formula & symmetry & case & measured & theory & calculated energy gap [eV] \\
\hline
sodium diselenide (NaSe) & P6$_3$/mmc, No. 194 & - & - & r2SCAN & 0.84 \\
ordered Mg$_{0.5}$Zn$_{0.5}$O & R3m, No. 160 & - & Mg0.5Zn0.5O (alloy): band gap 4.5 eV (film) & DD-RSH-CAM & 4.99 \\
BaTiO3 & Amm2 & +2.25% shear strain between [001] and [010] & unstrained BaTiO3 (P4mm): band gap 3.1 eV (bulk) & PBEsol+SOC & 2.12 \\
rock-salt scandium monoselenide & - & - & - & LDA & 0.00 \\
Hf2TiN2 & C2/m & - & - & vdW-DF2 & 0.00 \\
ordered Sr$_{0.75}$Ca$_{0.25}$O & Pm$\bar{3}$m, No. 221 & ε_[001] = +1%, uniaxial & - & HSE06 & 4.82 \\
ScV$_5$ & Cmmm, No. 65 & fixed ScMo$_5$ cell & - & HSE06 & 0.00 \\
HfPdIn & P6$_3$/mmc, No. 194 & - & - & HSE06 & 0.00 \\